Calculated properties

Formula & Space group & System & Theory & Remark & Energy relative to the unstrained cell [meV/atom] & Mean in-plane stress, positive in tension [GPa] \\
\hline
Li$_2$Mg$_2$TlGaO$_6$ & C2, #5 & +1.5% equibiaxial strain in (001), other strain components zero & r2SCAN & - & 4.448 & 4.637 \\
SiSSe & Ima2, #46 & +2% equibiaxial strain in (010), other strain components zero & rVV10 & doubtful: it relaxed to a cell whose proportions differ from the given one's by over 8% & 3.979 & 1.169 \\